When C40 HfSn2 is calculated with r2SCAN+rVV10, from the Fermi surface, the average unscreened plasma frequency is 4.72 eV. We ran r2SCAN, from the Fermi surface on yttrium zirconium nitride (YZr4N5) in I4/m and found that its average unscreened plasma frequency is 6.94 eV. When Y6MgRh2 in Immm is calculated with r2SCAN, from the Fermi surface, the average unscreened plasma frequency is 1.57 eV. When Cu3Al in Pmmn is calculated with r2SCAN, from the Fermi surface, the average unscreened plasma frequency is 8.05 eV. When potassium strontium niobium oxide (KSr3Nb4O12) in Im-3m is calculated with r2SCAN, from the Fermi surface, the average unscreened plasma frequency is 4.31 eV. We ran r2SCAN, from the Fermi surface on Sr4MgIn3 intermetallic in R-3m and found that its average unscreened plasma frequency is 3.93 eV. We ran r2SCAN, from the Fermi surface on BaGe5 in Imma and found that its average unscreened plasma frequency is 4.84 eV. When Zr4RuPd intermetallic in P4/mmm is calculated with r2SCAN, from the Fermi surface, the average unscreened plasma frequency is 4.04 eV. When strontium zinc silicide (Sr2Zn5Si3) in P4mm is calculated with r2SCAN, from the Fermi surface, the average unscreened plasma frequency is 4.03 eV. We ran r2SCAN, from the Fermi surface on Y2TiNi3 in R-3m and found that its average unscreened plasma frequency is 3.75 eV. When Nb12RhSn3 intermetallic in Pmmm is calculated with r2SCAN, from the Fermi surface, the average unscreened plasma frequency is 2.21 eV. When Cu2SnTe2Se in Imm2 is calculated with r2SCAN+rVV10, from the Fermi surface, the average unscreened plasma frequency is 1.38 eV.